Computed values

Boltzmann equation in r2SCAN+rVV10 predicts that rhombohedral In1 Se3 Si1 in #148 (temperature: 300) has an average κ_L at room temperature (BTE, r2SCAN) of 3.29 W/m·K, a vdW-corrected r2SCAN phonon thermal conductivity κ_ph in the direction of poorest heat conduction at room temperature of 1.36 W/m·K, a lattice thermal conductivity anisotropy ratio κ_max/κ_min at room temperature (BTE, r2SCAN) of 3.14, a r2SCAN+vdW average phonon linewidth-to-frequency ratio at room temperature of 1.7 % and a relative coherence contribution to the lattice thermal conductivity at room temperature (BTE, r2SCAN) of 3.61 %.

Boltzmann equation in r2SCAN predicts that Na6Hf2O7 in C2/c (temperature: 300) has an average κ_L at room temperature (BTE, r2SCAN) of 3.15 W/m·K, a lowest directional κ_L at room temperature (r2SCAN) of 2.75 W/m·K, a lattice thermal conductivity anisotropy ratio κ_max/κ_min at room temperature (BTE, r2SCAN) of 1.28, a mean relative phonon linewidth at room temperature (BTE, r2SCAN) of 2.23 % and a relative coherence contribution to the lattice thermal conductivity at room temperature (BTE, r2SCAN) of 15.75 %.

Boltzmann equation in r2SCAN predicts that orthorhombic In2 O6 Sn1 Zn1 in #73 (temperature: 300) has an average κ_L at room temperature (BTE, r2SCAN) of 5.42 W/m·K, a lowest directional κ_L at room temperature (r2SCAN) of 5.31 W/m·K, a κ_ph anisotropy (most conductive over least conductive direction) at room temperature in r2SCAN of 1.05, a mean phonon Γ/ω (r2SCAN, 300 K) of 2.9 % and a relative coherence contribution to the lattice thermal conductivity at room temperature (BTE, r2SCAN) of 14.37 %.

Boltzmann equation in r2SCAN predicts that Cu2ZnSiSeS3 in Pc (temperature: 300) has an average κ_L at room temperature (BTE, r2SCAN) of 5.66 W/m·K, a lowest directional κ_L at room temperature (r2SCAN) of 5.39 W/m·K, a lattice thermal conductivity anisotropy ratio κ_max/κ_min at room temperature (BTE, r2SCAN) of 1.11, a mean relative phonon linewidth at room temperature (BTE, r2SCAN) of 2.86 % and a relative coherence contribution to the lattice thermal conductivity at room temperature (BTE, r2SCAN) of 2.38 %.